| Crystal | System | Method | Remark | Bader charge of the reacting Cu atom at the transition state [e] | Bader charge of the reacting O atom at the transition state [e] | Bader charge of the reacting Hf atom at the transition state [e] | Bader charge of the reacting N atom at the transition state [e] |
|---|---|---|---|---|---|---|---|
| Cu (111), bare | reaction [C5H7O2]* + Hf(NMe2)4 → NMe2* + [C5H7O2]Hf(NMe2)3* (Hf(NMe2)4 = tetrakis(dimethylamido)hafnium) at a full inhibitor layer of acetylacetone (enol) (bound by Hacac → C5H7O2* + ½ H2; 2.7 per nm²), 1.48 nm² cell | r2SCAN+rVV10 | an unconfirmed saddle | 0.22 | -1.26 | 2.54 | -1.08 |